hexagonal Hf3Zr3CoBi2 [No. 189], +0.5% (0001) biaxial strain; r²SCAN; lattice strain perpendicular to the (0001) planes: -0.445 %
tetragonal Hg2BeTe3 [No. 139]; GGA-PBEsol; bulk modulus: 60 GPa
tetragonal Nb2TaVSi4Sb4 [No. 107]; PET-OMat-S (machine-learned potential); bulk modulus: 134 GPa
tetragonal Pd6TlSb [No. 123]; r²SCAN; electronic density of states near the Fermi level (within about 0.2 eV): 0.347 states/eV per atom